Computed values

Crystal & Symmetry & Case & Functional & Remark & Result \\
\hline
exchange reaction SiHCl$_3$(g) + AlI$_3$(g) → SiCl$_3$I(g) + AlHI$_2$(g) & - & - & PBE0-D3(BJ)//ωB97X-D3(BJ) & not checked against measurements & reaction enthalpy at 298 K 70.3 kJ/mol \\
clean (110) surface of molybdenum & - & reaction Mo(CO)6 → Mo(CO)5* + CO* at a full inhibitor layer of 1,3-dimethylimidazol-2-ylidene (bound by IMe → C5H7N2* + ½ H2; 2.6 per nm²), less one molecule per cell,, 1.54 nm² supercell, gas pressure 10 Pa & transition-state theory on optB88-vdW//r2SCAN+rVV10 & not checked against measurements; from a constrained structure, not a true saddle; with estimated vibrations & log10 of the reverse rate constant in s⁻¹ (250 °C) 9.5; log10 of the reaction probability per collision (250 °C) 0.0 \\
a-InGaZnO$_4$ (low density, 4.75 g/cc) & - & H atom (neighbours Ga at 1.63 Å (which has 3 O), Zn at 1.74 Å (3 O); nearest O at 2.71 and 2.77 Å) at an O vacancy holding one H (charge 0; as H on metal; the missing O was bonded to 2 Ga and 1 Zn; nearest metals Zn at 1.7 Å, Ga at 1.7 Å, Ga at 2.7 Å, Ga at 3.6 Å and In at 3.8 Å) & DFT-r2SCAN & not checked against measurements; a learned potential made the glass; it may ionize in a larger cell; this form is never the stable one in HSE06 & isotropic ¹H hyperfine coupling 9.9 MHz; principal ¹H hyperfine value (smallest in size) 9.0 MHz; principal ¹H hyperfine value (middle in size) 9.4 MHz; principal ¹H hyperfine value (largest in size) 11.4 MHz \\
reaction Ru(cymene)(tmm)* + O* → Ru(cyclo[C(C(CH3)2)CHCHC(CH3)CHCH])(tmm)* + OH* on Ru(0001) & - & cymene: p-cymene, tmm: trimethylenemethane & harmonic transition-state theory on RPBE//rev-vdW-DF2 & only an estimate, as no saddle converged & log10 of the forward rate constant in s⁻¹ (200 °C, per site at unit coverages) -2.7; log10 of the forward rate constant in s⁻¹ (300 °C, per site at unit coverages) 0.0; log10 of the forward rate constant in s⁻¹ (400 °C, per site at unit coverages) 1.9; log10 of the backward rate constant in s⁻¹ (300 °C, per site at unit coverages) -14.2 \\
Si(100)-(2×1) surface with every surface dimer terminated by one Cl per atom & - & etch step (*Ge)2SiCl2 + HCl(g) → (*Ge)SiCl3 + *GeH (HCl breaking the Si-Ge back bond; once the site has reacted with 1 Cl2; Ge in place of two of the site's Si neighbours), 1.18 nm² slab cell & transition-state theory on HSE06-D3(BJ)//r2SCAN+rVV10 & r2SCAN+rVV10 missed its lab check on barriers; a lower path may exist; includes the strain of a crowded layer & log10 of the rate of crossing the barrier in s⁻¹ (from the gas at 1 Torr, per free site, 25 °C) -27.2; log10 of the rate of crossing the barrier in s⁻¹ (from the gas at 1 Torr, per free site, 250 °C) -14.5; log10 of the rate of crossing the barrier in s⁻¹ (from the gas at 1 Torr, per free site, 600 °C) -7.5; log10 of the rate constant of crossing the barrier in s⁻¹ (from the adsorbed state, 25 °C) -21.1; log10 of the rate constant of crossing the barrier in s⁻¹ (from the adsorbed state, 250 °C) -7.4 \\
α-cristobalite SiO$_2$(101) slab with single (Q3) silanols at a coverage of 4.9 nm⁻² & - & C atom (in a molecule with no bond to the surface; bonded to 2 H, C and Ru; one of 2 alike) of intact adsorbed (2,4-dimethylpentadienyl)(ethylcyclopentadienyl)ruthenium, adsorption density 0.61 nm⁻² & r2SCAN ΔSCF on r2SCAN+rVV10 geometries & its lab check passed, but had no case like this & core-level C 1s binding energy (from the vacuum level of the adsorbate-free surface, calibrated to one measured line) 289.14 eV \\
4H-carborundum & P6$_3$mc & Ga dopant on a C site, 4H phase, 1×10²⁰ cm⁻³ defects on C h sites, charge state -1, without free-carrier scattering, orientationally averaged & r2SCAN + T-matrix and Boltzmann transport & this method missed its lab check on dopants that give free carriers; the defect's scattering is probably a little low & reduction of the lattice thermal conductivity at 300 K 59 %; added thermal resistivity at 300 K 3.4 m K/kW \\
cristobalite-like germanium(IV) selenide & I$\bar{4}$2d & P dopant on a Se site, μ$_i$ = μ$_i$(pure element) for every species & r2SCAN+rVV10 with HSE06 band edges & not checked against measurements & formation energy with Fermi level in mid gap 1.44 eV; most stable charge with Fermi level in mid gap -1 e \\
non-crystalline In–Ga–Zn oxide with [In]:[Ga]:[Zn] = 5:1:3 & - & O atom (bonded to 3 In and 1 Ga; 3.47 Å from the defect) at interstitial H (charge +1; as a hydroxyl; nearest metals Zn at 2.3 Å, In at 2.6 Å, In at 2.7 Å, In at 2.8 Å and In at 2.9 Å) & DFT-r2SCAN & such values missed their lab check; a learned potential made the glass; the sign means little, as η is near 1 & quadrupole coupling C_Q of ¹⁷O -1.94 MHz; field-gradient asymmetry η 0.90 \\
the aqueous cleavage of the Si-Si bond of SiH3-SiH3 (a cluster model of silicon) by HF2⁻ & - & 3 further explicit waters, etchant at 1 mol/L, associative path & DLPNO-CCSD(T)/CBS//B3LYP-D4 plus ωB97M-V/SMD solvation & this method missed its lab check & Gibbs energy barrier at 25 °C (largest rise from the reactants or any minimum reached first) 102.7 kJ/mol; log10 of the Eyring rate per bond in s⁻¹ (25 °C, 1 mol/L of etchant) -5.2 \\
P on In's site near the interface of HfO2 on In-terminated InP(001) & - & 3.6 Å into the InP from interface 1, the upper cation-terminated (001) face of InP against HfO2, at a site bonded to 4 P & TASK & one site in one model; a metastable level in HSE06; includes a wider rearrangement of the stack; its depth differs with its charge; the same calculation in HSE06 missed its lab check & transition level above valence band of InP (+2/+1) 1.26 eV; transition level above valence band of InP (+1/0) 1.02 eV \\
interstitial hydrogen close to the interface between Al$_2$O$_3$ and GaN(0001) & - & interface 2: Al$_2$O$_3$ on the (000$\bar{1}$) N-terminated face of GaN, site 3.5 Å into the GaN, bonded to 1 N at q = +1, to 3 Ga at q = -1 & DFT-HSE06 & one site in one model; the H stays a proton, with its electrons on the stack's own atoms; this method missed its lab check & isotropic Ga-69 hyperfine coupling of the atom with the most spin (charge state 0) 1991.8 MHz \\